[rev-vdW-DF2] OH-terminated 4H-SiC(0001) (one OH per surface Si atom), band of the symmetric C-H stretch of CH3 bonded to Si (3 modes per cell) at the reacting site after the step O-H* + SiMe3(NMe2) → O-SiMe3* + HNMe2, 1.0 nm² per periodic cell (remark: an idealized termination; the product may have lower forms): mean length of the stretching bonds = 1.103 Å
[DFT-PBEsol] β-Si3N4(0001) (NH2: 6.0 nm⁻², NH: 6.0 nm⁻²), band of the antisymmetric C-H stretch of CH3 bonded to Si (4 modes per cell) at the reacting site after the step N-H* + SiMe3Cl → N-SiMe2Cl* + CH4, 1.5 nm² per periodic cell (remark: the product may have lower forms): mean length of the stretching bonds = 1.103 Å
[rev-vdW-DF2] (101) surface of α-cristobalite SiO2 with 4.9 Q³ silanols/nm², band of the symmetric Si-O stretch of O bonded to C and Si (mixed with the skeletal bend at Si bonded to C and three O; one mode per cell) at the reacting site after the step O-H* + Si(nPr)(OMe)3 → O-Si(nPr)(OMe)2* + MeOH, 1.6 nm² per periodic cell (remark: the product may have lower forms): mean length of the stretching bonds = 1.659 Å
[DFT-PBEsol] Si(110), with one H on each top Si atom, band of the Si-H stretch of SiH bonded to three Si (the lower in wavenumber of 2 such; one mode per cell) at the reacting site after the step Si-H* + SiMe3(NMe2) → Si-SiMe3* + HNMe2, 1.3 nm² cell (remark: the product may have lower forms): mean length of the stretching bonds = 1.506 Å
[DFT-PBEsol] hydroxylated α-Al2O3(0001), with 15.3 bridging OH per nm², band of the Hf-O stretch of O bonded to C and Hf (one mode per cell) at the reacting site after the step O-H* + Hf(MeCp)2Me(OMe) → O-Hf(MeCp)2(OMe)* + CH4, 1.4 nm² cell (remark: the product may have lower forms): mean length of the stretching bonds = 2.006 Å
[rev-vdW-DF2] H-terminated Ge(111) (one H per surface Ge atom), band of the Ge-H stretch of GeH bonded to three Ge (one mode per cell) at the reacting site before the step Ge-H* + HfCl4 → Ge-HfCl3* + HCl, 1.2 nm² per periodic cell: mean length of the stretching bonds = 1.560 Å
[DFT-PBEsol] clean Ru(0001), band of the C-H stretch of CH3 bonded to N (the lower in wavenumber of 2 such; 2 modes per cell) at the reacting site before the step NMe2* + H* → HNMe2 (earlier: HNMe2 dissociates at a bond to H), 1.0 nm² per periodic cell: mean length of the stretching bonds = 1.130 Å
[rev-vdW-DF2] AlN(10-10), with one NH2 on each top Al and one H on each top N, band of the antisymmetric N-H stretch of weakly hydrogen-bonded NH2 bonded to Al and Mo (one mode per cell) at the reacting site after the step N-H* + MoO2Cl2 → N-MoO2Cl* + HCl, 0.9 nm² cell (remark: the product may have lower forms): mean length of the stretching bonds = 1.031 Å
[r2SCAN+rVV10] hydroxylated m-HfO2(-111) with 2.3 terminal and 2.3 bridging OH groups per nm², band of the symmetric Hf-O stretch of OH bonded to two Hf (mixed with the symmetric Hf-O stretch of O bonded to two Hf; skeletal bend at Hf bonded to two Cl and three O; one mode per cell) at the reacting site before the step (O)2HfCl2* + H2O → (O)2HfCl(OH)* + HCl (earlier: HfCl4 binds at O-H and loses Cl as HCl, then the grafted group loses Cl as HCl to another O-H), 1.3 nm² per periodic cell: mean length of the stretching bonds = 2.127 Å, Cartesian force constant between the bond's two atoms (along the bond) = 6.0 eV/Å²
[DFT-PBEsol] hydroxylated MgO(111), with 13.1 bridging OH per nm², band of the O-H stretch of weakly hydrogen-bonded OH bonded to Hf and three Mg (2 modes per cell) at the reacting site after the step O-H* + HfCl4 → O-HfCl3* + HCl, 0.9 nm² per periodic cell (remark: the product may have lower forms): mean length of the stretching bonds = 0.981 Å
[DFT-PBEsol] OH/H2O-terminated GaN(0001) (3:1 ratio, all surface Ga atoms capped), band of the Ga-O stretch of OH bonded to Ga (mixed with the torsion of OH bonded to Ga; motion of the slab's own bonds; 10 modes per cell), 1.0 nm² per periodic cell (remark: the slab has an unscreened polarization field): mean length of the stretching bonds = 1.857 Å
[DFT-PBEsol] hydrogen-terminated diamond (111) surface with one H on each surface C, band of the symmetric Si-C stretch of CH3 bonded to Si (one mode per cell) at the reacting site after the step C-H* + SiMe3(NMe2) → C-SiMe3* + HNMe2, 0.9 nm² per periodic cell (remark: the product may have lower forms): mean length of the stretching bonds = 1.902 Å